crystal; symmetry; system; method; remark; surface energy [J/m2]
Co4NiRh(0001) surface; P-6; -; r2SCAN; -; 2.19
Ba2Cu3O7Sr(101) surface; Pmmm; -; r2SCAN; -; 0.87
Lu3O6Rh(21-31) surface; R-3; -; r²SCAN+rVV10; may be polar; 1.80
Li2MnO2; I-42d; (111) surface; r2SCAN; perhaps lowered by a distortion; 0.53
Mn4Si2Zr(221) surface; P42/mnm; -; r2SCAN; -; 1.87
MoP2S2; P3m1; (0001) surface; r²SCAN+rVV10; -; 0.15
AlAu4Sc2Zn(0001) surface; P-3m1; -; r2SCAN; -; 1.44
La2NiO4; P42/ncm; (113) surface; r²SCAN+U; -; 1.19
Nb10V14GaSn7H2; Pmmm; (012) surface; r2SCAN; -; 1.87
wurtzite copper hydride(11-20) surface; -; -; r2SCAN; -; 0.52
B2Fe3LiMg2O10(110) surface; Pbam; -; r²SCAN+U; may be polar; 1.82
ordered Rb0.75K0.25BF4(001) surface; P-4m2; same facet, different termination; r2SCAN; -; 0.16
BiMgZn(10-12) surface; P-3m1; -; r²SCAN+rVV10; -; 0.49
Ga8Mn3Pd(210) surface; P4/mmm; -; r2SCAN; -; 1.14
Fe9Rh4Pd3; Pm-3m; (210) surface; r2SCAN; -; 2.07
GeReV8(10-2) surface; P2/m; -; PBEsol; -; 2.88